DFT results

* Ni, Al–vacancy pair, at the energy minimum of the migration path: RPBE (remark: a rival form or path lies close; this method missed its lab check) minimum principal component of the elastic dipole tensor (positive = expansive) -3.0 eV, intermediate eigenvalue of the elastic dipole tensor (positive for lattice expansion) -2.4 eV, largest eigenvalue of the defect force-dipole tensor (positive when the defect expands the lattice) -1.7 eV
* fluorinated wurtzite ZnO(10-10), with 11.9 F per nm², ligand transfer F* + TiCl4 → Cl* + TiFCl3, which hands Cl to a top Zn atom (originally bonded to 4 F and 1 O), 1.34 nm² cell: r2SCAN+rVV10 (remark: this method missed its lab check on barriers; a higher saddle may lie on the way; a ligand has nearly transferred in the adsorbed state; a lower path may exist; includes a rearrangement after desorption; the barrier may be largely the molecule's release from another site; the saddle covers only part of the step; the surface is metastable, as it has a lower form) overall activation energy with desorption included, taken as the largest climb from any state to a later one 0.96 eV
* (2×2)-O_fcc/Ir(111) at θ_O = 0.25, Ta atom (bonded to 5 N) of intact adsorbed Ta(NMe2)5, areal coverage of 0.98 per square nanometer: PBEsol ΔSCF on r2SCAN+rVV10 geometries (remark: not checked against measurements; at best metastable, as a reacted form is lower; less sure for a transition metal in a compound) core-level Ta 4f7/2 binding-energy shift (relative to Ta bonded to 5 N in gaseous Ta(NMe2)5, after adding the adsorbate-free surface's work function) 0.81 eV
* [Bi(HO2)2(H2O)4]+ in water, roughly octahedral, singlet, ligand bound by 2 O, protonated at O ×2; ligand, in any protonation state: peroxide: ωB97M-V/SMD//B3LYP-D4 with 12 explicit outer waters total IAO charge on the outer water molecules 0.16 e
* Hf substituting for one Si atom at a depth of 4.5 Å in Si-terminated CoSi2(111): RPBE on rescaled rev-vdW-DF2 geometries (remark: the same calculation in rev-vdW-DF2 missed its lab check on pure metals; the thin clean slab is slightly more stable with its upper planes slid) substitution energy of Hf for Si relative to bulk Hf and bulk Si 0.41 eV, impurity segregation energy, E(this site) − E(same site type 6.1 Å deep) -0.01 eV
* (2×1)-reconstructed Si0.5Ge0.5(100) surface with each dimer atom terminated by one chlorine atom, etch step (*Ge)2SiCl2 + HCl(g) → (*Ge)SiCl3 + *GeH (HCl breaking the Si-Ge back bond; once the site has reacted with 1 Cl2), Si center, neighbors before reaction Cl (2.03 Å), Cl (2.09 Å), Ge (2.37 Å) and Ge (2.43 Å), scission of the 2.37 Å bond, 1.22 nm² cell: transition-state theory on HSE06-D3(BJ)//r2SCAN+rVV10 with a ωB97M-V cluster correction (remark: r2SCAN+rVV10 missed its lab check on barriers; a lower path may exist; includes the strain of a crowded layer; one random arrangement of the alloy; other bonds change too) log10 of the reaction rate per free site in s⁻¹ from the gas phase at 1 Torr and 25 °C -28.3, log10 of the reaction rate per free site in s⁻¹ from the gas phase at 1 Torr and 250 °C -15.2, log10 of the reaction rate per free site in s⁻¹ from the gas phase at 1 Torr and 600 °C -8.1, log base 10 of the per-second reaction rate constant of the adsorbed species at 25 °C -21.8, log base 10 of the per-second reaction rate constant of the adsorbed species at 250 °C -7.8
* single Rh adatom at an W-substituted A-type step of Rh(111), with every second edge atom replaced by W: transition-state theory on RPBE with PBEsol's prefactor (remark: the same calculation in r2SCAN+rVV10 missed its lab check on barriers; the added element's arrangement is assumed; the prefactor is assumed, and may be tenfold off) exchange rate per path for step descent at 25 °C 3.5e+06 s⁻¹, exchange rate per path for step descent at 100 °C 5.1e+07 s⁻¹, exchange rate per path for step descent at 250 °C 1.1e+09 s⁻¹, exchange rate per path for step descent at 400 °C 6.1e+09 s⁻¹
* orthorhombic ZrPbO3, Pb-site Sn, Wyckoff site 4g, coordinated by 4 O atoms, average bond length 2.50 Å, chemical potentials set to those of the pure elements: rev-vdW-DF2 with HSE06 band edges (remark: not checked against measurements) formation energy with the Fermi level at midgap 0.06 eV, lowest-formation-energy charge state at midgap 0.00 e
* amorphous InGaZnO4 of low density (5.53 g/cm³), In atom (neighbours O at 2.02, 2.07, 2.08 and 2.10 Å; nearest metal Zn at 3.20 Å; 4.49 Å from the defect) at an O vacancy holding one H (charge 0; as H on metal; the missing O was bonded to 1 In and 2 Zn; nearest metals Zn at 1.3 Å, Zn at 2.1 Å, In at 2.1 Å, Ga at 3.1 Å and Zn at 3.7 Å): LAK on r2SCAN geometries (remark: a learned potential made the glass; it may ionize in a larger cell; this form is never the stable one in HSE06) s-orbital spin population in the atom's PAW sphere 0.004 electrons, p component of the local spin magnetization in the PAW sphere 0.001 electrons, d-orbital spin population in the atom's PAW sphere 0.000 electrons
* the aqueous cleavage of the B-F bond of [B(OH)3-F]⁻ by water (helped by HF), 3 further explicit waters, etchant at 1 mol/L, dissociative path: ωB97M-V/C-PCM//B3LYP-D4 (remark: this method missed its lab check; the change with temperature is unreliable) log₁₀(k_TST/s⁻¹) per bond (80 °C, [etchant] = 1 M) 7.4
* clean m-ZrO2(-111), N atom (in C6H18N3Zr; bonded to 2 C and Zr) of reacted Zr(NMe2)4 (split into C6H18N3Zr (on O and Zr) and C2H6N (on Zr)), areal coverage of 0.75 per square nanometer: HSE06 ΔSCF on r2SCAN+rVV10 geometries (remark: not checked against measurements; other products may be lower) N 1s binding energy shift with respect to N bound to 2 C and one Zr in gas-phase TDMAZr -0.02 eV
* K–Ca pair (neutral atoms, isolated), lowest-energy spin-unrestricted solution found: scalar-relativistic r2SCAN ⟨S^2⟩ at 0.2 Å separation 3.75, ⟨S^2⟩ at 0.25 Å separation 3.75, ⟨S^2⟩ at 0.3 Å separation 0.75, ⟨S^2⟩ at 0.35 Å separation 0.75, ⟨S^2⟩ at 0.4 Å separation 0.75, ⟨S^2⟩ at 0.45 Å separation 1.00
* first transition state in the aqueous cleavage of the Zn-O bond of Zn(OH)(H2O)2-OIn(OH)2(H2O) (a cluster model of an oxide of In, Ga, Zn or Sn, such as IGZO or ITO) by oxalic acid, 3 further explicit waters, etchant at 1 mol/L, a path on which the metal first binds the new group; at this point: Zn-O forms: ωB97M-V/SMD//B3LYP-D4 Zn–O(leaving group) Wiberg bond index 0.17, intrinsic atomic orbital (IAO) charge on the Zn center 1.57 e, IAO atomic charge on the departing O atom -1.01 e
* MoSi2 (space group I4/mmm), Si-site Cl: r2SCAN + defect scattering theory (remark: not checked against measurements; only the initial slope, as a whole at.% may add far less) orientationally averaged specific residual resistivity (dilute limit) 165 μΩ cm per at.%, dρ_0,a/dc (c → 0) 82.4 μΩ cm per at.%, c-axis residual resistivity per atomic percent in the dilute limit 329 μΩ cm per at.%
* Si, pair made of H at an interstitial site and a substitutional Zn dopant, charge 0, spin 1/2, about C1 symmetry, nucleus: Si with 4 Si at 2.36 to 2.37 Å, 6.01 Å from the atom with the most spin: DD-PBE0 on HSE06 geometries (remark: probably depends on the cell's size; the isotropic part lacks core polarization) isotropic hyperfine constant a(²⁹Si) -3.43 MHz, b(²⁹Si) (A∥ = a + 2b) -4.17 MHz
* non-crystalline In–Ga–Zn oxide with [In]:[Ga]:[Zn] = 5:1:3, In atom (bonded to 5 O; 3.76 Å from the defect) at interstitial H (charge -1; as H on metal; nearest metals In at 1.8 Å, In at 2.3 Å, In at 2.4 Å, Zn at 2.7 Å and In at 3.4 Å): DFT-r2SCAN (remark: such values missed their lab check, which had only other elements; a learned potential made the glass; usually not the lowest form at this charge; includes a lasting rearrangement of the glass; the sign means little, as η is near 1) C_Q(¹¹⁵In) -245 MHz, EFG asymmetry parameter η 1
* TaN(10-11) surface reaction Ta(NH2)Br3* → Ta(NH2)Br2* + Br* (ε phase, N-terminated slab): rev-vdW-DF2 (remark: this method missed its lab check; no saddle, as the path falls straight to the products; the top lies below the separated reactants or products) activation energy along the proposed path, from the adsorbed reactant -0.06 eV
* gas-phase reaction [ZrBr4]2 → 2 ZrBr4: ωB97M(2)//PBE0-D3(BJ) (remark: not checked against measurements) enthalpy change of dissociation at 298 K 37.8 kJ/mol
* reaction 5 MoO2Cl2(g) + 22 SiHCl3(g) → Mo5Si3(s) + 19 SiCl4(g) + H2(g) + 10 H2O(g): RPBE//rev-vdW-DF2 (remark: this method missed its lab check, putting depositions too far uphill) reaction energy (electronic) -4.52 eV, thermodynamic driving force as ΔG of reaction at 200 °C, each gas at 1 bar -3.00 eV, thermodynamic driving force as ΔG of reaction at 300 °C, each gas at 1 bar -2.97 eV, thermodynamic driving force as ΔG of reaction at 400 °C, each gas at 1 bar -2.93 eV
* amorphous Si3N4 bearing 4.3 NH2 groups and 4.3 NH groups per square nanometer, Al atom (bonded to 2 C and Cl, and to N of the surface) of intact adsorbed AlMe2Cl, areal coverage of 0.86 per square nanometer: r2SCAN+rVV10 (remark: one small patch, and a learned potential made the glass; the surface is metastable, as it has a lower form) shortest Al-C bond distance 1.96 Å, length of the longest aluminum–carbon bond 1.97 Å, bond length d(Al-Cl) 2.22 Å, interatomic distance of the Al-N bond (adsorbate to substrate) 1.97 Å, height relative to the topmost heavy atom of the surface before adsorption 0.9 Å
* the product complex of the gas-phase silylation Ir(MeCp)(cod) + SiH4 → Ir(SiH3)(cod) + MeCpH, singlet; MeCpH: 1-methylcyclopentadiene, cod: 1,5-cyclooctadiene: ωB97M-V//ωB97X-D3(BJ) (remark: not checked against measurements) relative enthalpy at 298 K (vs. separated reactants) -15.1 kJ/mol
* aqueous conversion of [Co(C2O4)(OH)(H2O)3]⁻ (octahedral, quartet, ligand bound by 2 carboxyl O) to [Co(C2O4)(OH)(H2O)]⁻ (tetrahedral, quartet, ligand bound by 2 carboxyl O), balanced by liquid water; ligand, in any protonation state: oxalate: PBE0-D3(BJ)/SMD//B3LYP-D4 with no outer waters (remark: not checked against measurements) Gibbs energy change under standard-state conditions at 25 °C -0.4 kJ/mol
* extra H atom at an interstitial site near the amorphous Al2O3/amorphous SiO2 interface, on the a-SiO2 side, 5.1 Å from interface 1, bonds: 1 O at charge +1, 1 Si at charge -1: DFT-r2SCAN (remark: one site in one model; shallow levels aren't counted; its depth differs with its charge) lowest-formation-energy charge state with the Fermi level at the valence band edge of amorphous Al2O3 1 e, q(EF = E_CBM), a-Al2O3 -1 e
* Ti-substituted Pca2₁ ZrO2, 6.25% of cation sites, film orientation (111), biaxial strain +3%, one Zr30Ti2O64 SQS, switching path: uniform, via tetragonal: r2SCAN+rVV10 (remark: the polar phase is strongly distorted) volume per cation site (TS) 34.59 Å3, calculated electronic band gap (at the transition state) 3.43 eV